Simulation summary

Task: estimate the r²SCAN+U+rVV10 result for OsFe₂Cl₈ (space group P1).
Answer: shortest Os–Cl bond length 2.30 Å and shortest Fe–Cl bond length 2.33 Å

Task: estimate the r²SCAN+rVV10 result for La2SnN (space group Cccm).
Answer: Re εr at 633 nm wavelength 2.1 and imaginary dielectric function ε2(633 nm) 8.5

Q: What does r²SCAN+rVV10 give for LiTeO2Br (space group P21/m)?
A: The number of electrons in occupied 5s states per Te atom is 1.5, the barycentre of the filled part of the Te 5s band referenced to the valence band edge Ev is -9.14 eV, the number of electrons in occupied 5p states per Te atom is 1.9, the barycentre of the filled part of the Te 5p band referenced to the valence band edge Ev is -5.06 eV, the number of electrons in occupied 4p states per Br atom is 5.5 and the barycentre of the filled part of the Br 4p band referenced to the valence band edge Ev is -1.55 eV.

Task: estimate the DFT (r2SCAN) result for Co₆TaHf₅ (space group Immm).
Answer: theoretical band gap 0.0 eV

Q: What does DFT (r2SCAN) give for CuLuPbSe₃ (space group Cmcm)?
A: The EFG tensor eigenvalue Vzz for Cu is 1.32 ×10²¹ V/m², the ηQ(Cu) is 0.47, the unsigned quadrupole coupling constant (QCC) of Cu is 7.02 MHz and the highest Cu NQR frequency is 3.63 MHz.

Task: estimate the DFT (r2SCAN) result for Bi₂TiZr₆ (space group P6̄2m) (remark: metallic, and in good metals electrons carry most of the heat).
Answer: B/G 2.11, longitudinal acoustic velocity 4.44 km/s, transverse elastic wave velocity vt 2.39 km/s, Debye velocity 2.67 km/s, θ_Debye 279 K and amorphous limit of the lattice thermal conductivity 0.63 W/(m·K)

Task: estimate the DFT (r2SCAN) result for ZrScBa₂O₆ (space group Fm3̄m).
Answer: elastic stiffness constant C11 270 GPa, elastic stiffness constant C12 78.1 GPa and elastic stiffness constant C44 69.2 GPa

Task: estimate the DFT (r2SCAN) result for Fe₅Mn₅Si₆ (space group Amm2).
Answer: E_f -0.3 eV/atom